Computed values

* gaseous TaMeCl2, name: dichloro(methyl)tantalum: binary-encounter-Bethe (BEB) theory on G0W0 levels//ωB97X-D3(BJ) (remark: not checked against measurements; a ground state's spin is unsure) total electron ionization cross section at 8 eV 0.0748 Å², total electron ionization cross section at 10 eV 0.497 Å², total electron ionization cross section at 12 eV 1.06 Å², total electron ionization cross section at 15 eV 3.19 Å², total electron ionization cross section at 20 eV 7.09 Å², total electron ionization cross section at 30 eV 11.9 Å²